Q: What does PBEsol give for CrCoPt2 [P4/mmm] (remark: doubtful)?
A: The density of states within about 0.2 eV of the Fermi energy is 0.977 states/eV per atom, the ⟨v_F⟩ is 3.037 10⁵ m/s, the spin polarization P close to the Fermi level is 88.24 % and the highest spin moment of any atom is 2.575 μB.

Q: What does HSE06 give for the barium lead oxide Ba3PbO4 [Amm2, No. 38]?
A: The unit-cell parameter a is 5.362 angstrom, the lattice parameter b is 7.885 angstrom, the cell parameter along the c axis is 7.767 angstrom, the theoretical density is 6.910 g/cc and the ⟨d_NN⟩ is 2.505 angstrom.

Q: What does PET-OMat-S (machine-learned potential) give for intermetallic TaAuGa2 [P4/mmm, No. 123] (remark: without LO-TO splitting)?
A: The maximum zone-center phonon frequency (no LO-TO splitting) is 194 cm-1.

Q: What does rev-vdW-DF2 give for MgSnSi2O6 [R-3] (R3 order with 25% unlike pairs)?
A: The calculated energy band gap is 2.32 eV.

Q: What does rVV10 give for C4H20Cl6Ir2O6 [P-1, No. 2] (+0.8% biaxial strain in the (001) plane)?
A: The strain energy per atom is 0.142 meV atom⁻¹ and the mean in-plane normal stress in the tension-positive convention is 0.233 GPa.

Task: estimate the HSE06 result for B2Hf3N [P-3m1, No. 164] (-1.2% uniaxial strain along [0001]).
Answer: calculated energy band gap 0.00 eV

Q: What does r2SCAN give for the sodium zinc manganese chloride Na2ZnMnCl6 [R3, No. 146] (remark: doubtful)?
A: The electron band mass is 1.11 m_0.

Task: estimate the PET-OMat-S (machine-learned potential) result for intermetallic CoNiCu6 [P4/mmm, No. 123] (remark: without LO-TO splitting).
Answer: maximum zone-center phonon frequency (no LO-TO splitting) 257 cm-1

Task: estimate the r2SCAN+D3(BJ) result for LiF5 [I41/amd].
Answer: electron band mass 0.54 m_0

Task: estimate the PET-OMat-S (machine-learned potential) result for intermetallic FeSn2 [I4/mcm, No. 140] (-0.8% biaxial strain in the (001) plane).
Answer: strain energy per atom 1.363 meV atom⁻¹ and mean in-plane normal stress in the tension-positive convention -1.439 GPa

Q: What does MACE-MPA-0 (machine-learned potential) give for Au3InSbBi [P21/m]?
A: The lowest zone-center optical phonon frequency (negative if imaginary) is 20.28 cm-1.

Task: estimate the r2SCAN0 result for Ba2CuO7Si2 [P-42_1m, No. 113] (at 4 GPa).
Answer: highest spin moment of any atom 0.820 μB

Q: What does M08-SO give for Be2S4TeZn3 [R3m, No. 160]?
A: The calculated E_g (direct) is 4.147 eV and the optical transition energy (median) is 9.064 eV.

Task: estimate the HSE06 result for the indium gallium selenide InGa2Se4 [P-42m, No. 111] (+2.4% biaxial strain in the (100) plane, other dimensions held).
Answer: density of states within about 0.2 eV of the Fermi energy 0.274 states/eV per atom

Task: estimate the vdW-DF3-opt2 result for Bi3NbO7 [C2221].
Answer: calculated E_g (direct) 2.147 eV

Task: estimate the HSE06 result for rhombohedral BiFeO3 [R3c] (+3.6% shear strain between [1-100] and [11-20]).
Answer: calculated energy band gap 3.48 eV

Task: estimate the r2SCAN+D3(BJ) result for W4S3Se5 [Pm].
Answer: hole effective mass (harmonic mean over directions) 0.746 m_0

Task: estimate the PBEsol result for AlC2TeTi4 [P-6m2, No. 187].
Answer: density of states within about 0.2 eV of the Fermi energy 0.312 states/eV per atom

Task: estimate the LDA result for Ti3MoAl2 [P-3m1] (+1.5% uniaxial strain along [0001], other dimensions held) (remark: doubtful: the average over energy may be far from the value at the Fermi level itself, and can even change the other way).
Answer: density of states within about 0.2 eV of the Fermi energy 0.494 states/eV per atom

Task: estimate the r2SCAN result for pyrochlore Ge2In2O7 (+0.75% biaxial strain in the (111) plane) (remark: doubtful).
Answer: hole effective mass (harmonic mean over directions) 1.889 m_0

Task: estimate the PET-OMAD-S+D3(BJ) (machine-learned potential) result for BeCd3SeTe3 [Cm, No. 8].
Answer: E_f -0.29 eV/atom

Task: estimate the PET-OMat-S (machine-learned potential) result for Tl2AsBi [I-42d] (-1.2% biaxial strain in the (110) plane).
Answer: V/N 36.8 Å3/atom

Q: What does PBEsol give for FeSbTe [P2_1/c, No. 14] (remark: doubtful)?
A: The electron band mass is 1.77 m_0.

Q: What does HSE06 give for Cs2GeTe2 [Ibam, No. 72]?
A: The V/N is 47.3 Å3/atom.